According to PET-MAD-S 1.6 (machine-learned potential), orthorhombic yttrium scandium nitride (YSc5N6) (Pmmm) ((001) biaxial strain, ε_∥ = +1.6%, ε_⊥ = 0) has an energy relative to the unstrained cell of 8.513 meV/atom and a mean in-plane stress, positive in tension of 6.916 GPa.
According to PBE, trigonal lanthanum yttrium oxide (LaYO3) (P3m1) (-2.25% strain along [1-100], no Poisson relaxation) has an energy relative to the unstrained cell of 5.311 meV/atom and a uniaxial stress, positive in tension of -4.893 GPa.
At the PBE level, trigonal B2NP (P3m1) (biaxially strained by -1% in the (11-20) plane) shows an energy relative to the unstrained cell of 3.387 meV/atom and a mean in-plane stress, positive in tension of -6.031 GPa.
According to PET-OMat-S+D3(BJ) (machine-learned potential), BiSbTe3 (R3m) (+2.25% uniaxial strain along [1-100]) has an energy relative to the unstrained cell of 1.909 meV/atom and a uniaxial stress, positive in tension of 0.823 GPa.
According to PET-OMat-S (machine-learned potential), hexagonal tantalum niobium nitride (TaNbN2) (P-6m2) (+3% uniaxial strain parallel to [11-20]) has an energy relative to the unstrained cell of 15.46 meV/atom and a uniaxial stress, positive in tension of 14.82 GPa.
At the GFN1-xTB (tight binding) level, hexagonal tungsten molybdenum selenide (WMoSe4) (P-6m2) (biaxially strained by -2.4% in the (0001) plane) (remark: doubtful: it relaxed to a cell whose proportions differ from the given one's by over 8%) shows an energy relative to the unstrained cell of 12.81 meV/atom and a mean in-plane stress, positive in tension of -4.609 GPa.
According to GFN1-xTB (tight binding), orthorhombic Pb3Se2Te (Immm) (-2.4% uniaxial strain parallel to [010]) has an energy relative to the unstrained cell of 15.84 meV/atom and a uniaxial stress, positive in tension of -8.011 GPa.
According to SevenNet-0 (machine-learned potential), trigonal Hg2Cd2S3Se (P3m1) (biaxially strained by -0.5% in the (11-20) plane) has an energy relative to the unstrained cell of 0.255 meV/atom and a mean in-plane stress, positive in tension of -0.296 GPa.
At the PW91 level, InAlP2 (P-4m2) (+1.6% biaxial strain in the (001) plane) shows an energy relative to the unstrained cell of 3.807 meV/atom and a mean in-plane stress, positive in tension of 1.575 GPa.
According to PET-OMat-S+D3(BJ) (machine-learned potential), Sn2SSe3 (P3m1) (-2.25% biaxial strain in the (0001) plane, other dimensions held) has an energy relative to the unstrained cell of 11.46 meV/atom and a mean in-plane stress, positive in tension of -3.447 GPa.
At the SevenNet-l3i5 (machine-learned potential) level, monoclinic ScInSi2O7 (C2) ((001) biaxial strain, ε_∥ = +2%, ε_⊥ = 0) shows an energy relative to the unstrained cell of 9.816 meV/atom and a mean in-plane stress, positive in tension of 6.208 GPa.
At the PET-OMat-S (machine-learned potential) level, Ga5AlP4As2 (P3m1) (+0.8% uniaxial strain along [11-20]) shows an energy relative to the unstrained cell of 0.476 meV/atom and a uniaxial stress, positive in tension of 0.840 GPa.
According to MEAM (force field), monoclinic Co-Pd compound Co6Pd (C2/m) (biaxially strained by -2.4% in the (001) plane) has an energy relative to the unstrained cell of 15.61 meV/atom and a mean in-plane stress, positive in tension of -8.757 GPa.
At the PBE level, a two-dimensional (2D) nanosheet of gallium selenide (GaSe) (in-plane strain: -1.2%, biaxial) shows an energy relative to the unstrained cell of 2.868 meV/atom and a mean in-plane stress, positive in tension of -1.093 N/m.
At the PBEsol level, tetragonal potassium zinc hydride (K3ZnH5) (I4/mcm) (biaxially strained by +0.75% in the (001) plane) shows an energy relative to the unstrained cell of -0.155 meV/atom and a mean in-plane stress, positive in tension of 0.240 GPa.
According to PET-OMat-S (machine-learned potential), monoclinic Ba2TiOF6 (Cc) (-1.5% uniaxial strain parallel to [010]) has an energy relative to the unstrained cell of 0.606 meV/atom and a uniaxial stress, positive in tension of -0.814 GPa.
According to GFN1-xTB (tight binding), orthorhombic In7NP3As3 (Imm2) (biaxially strained by +1.5% in the (001) plane) has an energy relative to the unstrained cell of 2.343 meV/atom and a mean in-plane stress, positive in tension of 0.974 GPa.
At the PET-OMat-S (machine-learned potential) level, SnGeSc2Sb2S8 (C222) (+4.5% biaxial strain in the (001) plane) shows an energy relative to the unstrained cell of 23.90 meV/atom and a mean in-plane stress, positive in tension of 3.486 GPa.
According to r²SCAN+D3(BJ)-ATM, Mo3P (I-42m) (-2.25% uniaxial strain along [001], other dimensions held) (remark: doubtful: it includes the strain energy of another functional's geometry) has an energy relative to the unstrained cell of 15.01 meV/atom.
At the PET-OMAD-S (machine-learned potential) level, trigonal K3NaS2O8 (P-3m1) ((10-10) biaxial strain, ε_∥ = +2.4%, ε_⊥ = 0) shows an energy relative to the unstrained cell of 3.817 meV/atom and a mean in-plane stress, positive in tension of 1.615 GPa.
At the PET-OMat-S (machine-learned potential) level, rhombohedral Pt-Ni compound PtNi4 (R-3m) (biaxially strained by +2% in the (0001) plane) shows an energy relative to the unstrained cell of 12.11 meV/atom and a mean in-plane stress, positive in tension of 7.699 GPa.
According to PET-OMat-S (machine-learned potential), monoclinic Co-Cu-Al compound Co2CuAl3 (C2/m) (biaxially strained by -2.4% in the (001) plane) has an energy relative to the unstrained cell of 11.44 meV/atom and a mean in-plane stress, positive in tension of -6.173 GPa.
At the r2SCAN level, monoclinic SnGeSi2O8 (C2) (biaxially strained by -2% in the (010) plane) shows an energy relative to the unstrained cell of 2.072 meV/atom and a mean in-plane stress, positive in tension of -0.788 GPa.
At the PBE level, GeSiO4 (C2) (-0.8% biaxial strain in the (001) plane) shows an energy relative to the unstrained cell of 0.442 meV/atom and a mean in-plane stress, positive in tension of -0.555 GPa.
According to AM05, α-quartz silica (P3221) (+3% uniaxial strain parallel to [1-100]) has an energy relative to the unstrained cell of 2.405 meV/atom and a uniaxial stress, positive in tension of 2.434 GPa.
At the PET-OMAD-S (machine-learned potential) level, a two-dimensional (2D) nanosheet of SnGeBi4Te8 (uniaxial strain ε_xx = -1%, x ∥ shortest lattice vector) shows an energy relative to the unstrained cell of 0.388 meV/atom and a uniaxial stress, positive in tension of -0.534 N/m.
At the PET-OMat-S+D3(BJ) (machine-learned potential) level, LiSbSe2 (I41/amd) (-1.5% biaxial strain in the (100) plane) shows an energy relative to the unstrained cell of 4.326 meV/atom and a mean in-plane stress, positive in tension of -2.191 GPa.
At the SevenNet-l3i5 (machine-learned potential) level, monoclinic tricalcium tungstate (Ca3WO6) (P21/c) (biaxially strained by +0.8% in the (001) plane) shows an energy relative to the unstrained cell of 1.237 meV/atom and a mean in-plane stress, positive in tension of 1.840 GPa.
According to PBE, orthorhombic tungsten molybdenum oxide (W2MoO9) (Cmmm) (shear strain of +2.25% between the [010] and [100] directions) has an energy relative to the unstrained cell of 3.307 meV/atom and a shear stress of 3.088 GPa.
According to PBEsol, monoclinic CaBaHfZrO6 (Pm) (+2% uniaxial strain parallel to [100]) has an energy relative to the unstrained cell of 2.794 meV/atom and a uniaxial stress, positive in tension of 3.374 GPa.
According to rigid-ion Morse (force field), ScAlO3 (C2/m) (-1.5% uniaxial strain along [100]) has an energy relative to the unstrained cell of 1.526 meV/atom and a uniaxial stress, positive in tension of -2.951 GPa.
According to PET-OMat-S (machine-learned potential), sphalerite zinc telluride (biaxially strained by +1.6% in the (001) plane) has an energy relative to the unstrained cell of 2.173 meV/atom and a mean in-plane stress, positive in tension of 0.736 GPa.